formula & space group & functional & result \\
\hline
SrCaAu2Ga2 & P-3m1 & r²SCAN & lattice parameter a 4.574 Å; unit-cell parameter c 7.670 Å; ρ_calc 7.900 g/cc; mean NN distance 2.850 Å; shortest Au nearest-neighbour distance 2.641 Å; longest Au–neighbour distance in the first coordination sphere 2.641 Å \\
As2 B3 Ga1 Sb2 & #8 & r²SCAN & lowest q = 0 optical phonon frequency ν_opt (minus sign if imaginary) 50.50 cm-1 \\